We ran vdW-DF-cx on a (001)-oriented orthorhombic FeNi4 surface (Immm) (6.1 Å film) (remark: doubtful: it includes the strain energy of another functional's geometry) and found that its surface energy per unit area is 2.88 J/m^2.
When the (001) surface of monoclinic HfO2 (P21/c) (10.3 Å film) is calculated with MS2 (remark: doubtful: it includes the strain energy of another functional's geometry), the surface energy per unit area is 1.68 J/m^2.
When a (11-20)-oriented trigonal CMoTi surface (P3m1) (7.5 Å film) is calculated with DFT (PBEsol), the surface energy per unit area is 3.30 J/m^2.
When a (110)-oriented zincblende titanium carbide surface (11.6 Å film) is calculated with LAK (remark: doubtful: it includes the strain energy of another functional's geometry), the surface energy per unit area is 2.08 J/m^2. In experiments on TiC (Fm-3m), the mean surface energy is 1.19 J/m² (polycrystal).
When a (110)-oriented tetragonal CoMnTiV surface (P4mm) (8.2 Å film) is calculated with DFT (PBEsol), the surface energy per unit area is 2.62 J/m^2.
When a (110)-oriented orthorhombic Ga4Pt surface (Ccce) (10.1 Å film) is calculated with rev-vdW-DF2 (remark: doubtful: it includes the strain energy of another functional's geometry), the surface energy per unit area is 0.87 J/m^2.
We ran revPBE+D3(BJ) on a (100)-oriented tetragonal GeO4Si surface (P-421m) (6.5 Å film) (remark: doubtful: it includes the strain energy of another functional's geometry) and found that its surface energy per unit area is 1.40 J/m^2.
We ran DFT (r2SCAN) on a (010)-oriented ferroelectric sodium nitrite surface (5.4 Å film) and found that its surface energy per unit area is 0.42 J/m^2.
When a (100)-oriented orthorhombic MoSi6W2 surface (Fmmm) (9.1 Å film) is calculated with DFT (PBEsol), the surface energy per unit area is 2.51 J/m^2.
When a (100)-oriented orthorhombic HfMoN2 surface (Pnnm) (7.5 Å film) is calculated with DFT (LDA) (remark: doubtful: it includes the strain energy of another functional's geometry), the surface energy per unit area is 2.66 J/m^2.
We ran PET-OMat-S (machine-learned potential) on the (11-20) surface of Cd2SSe (P3m1) (6.4 Å film) and found that its surface energy per unit area is 0.28 J/m^2.
When a (0001)-oriented hcp copper surface (P63/mmc) (16.6 Å film) is calculated with EAM (force field), the surface energy per unit area is 1.22 J/m^2. In experiments on Cu (Fm-3m), the mean surface energy is 1.67 J/m² (near melting point).